Within r2SCAN+U, Ca2CrNbO6 (space group #14) is found to have a mean electron effective mass of 0.98 electron masses.

Within r²SCAN, O4Sn3 (space group #55) is found to have a mean electron effective mass of 0.58 electron masses.

Within r²SCAN, As2BaCs2O6 (space group #12) is found to have a mean electron effective mass of 0.92 electron masses.

CuCd2InS4 (space group I-42m) was studied in r²SCAN, where its mean electron effective mass equals 0.13 electron masses.

C18H28CoN14O2S2 (space group #2) was studied in r2SCAN+rVV10, where its mean electron effective mass equals 30.00 electron masses.

F6FeInRb (space group #5) was studied in r2SCAN+U, where its mean electron effective mass equals 0.65 electron masses.

BBe2BrO3 (space group #167) was studied in r²SCAN, where its mean electron effective mass equals 0.46 electron masses.

Within r2SCAN+rVV10, KLi2BiCl6 (space group R-3) is found to have a mean electron effective mass of 1.30 electron masses.

MgTiV(PO4)3 (space group Cc) was studied in r2SCAN+U, where its mean electron effective mass equals 34.00 electron masses.

Within r²SCAN, LaAg5S4 (space group C2/m) is found to have a mean electron effective mass of 0.17 electron masses.

Within r²SCAN, B2N4Sr3 (space group #221) is found to have a mean electron effective mass of 0.40 electron masses.

Within r²SCAN, LiCu3HfS4 (space group P-43m) is found to have a mean electron effective mass of 0.81 electron masses.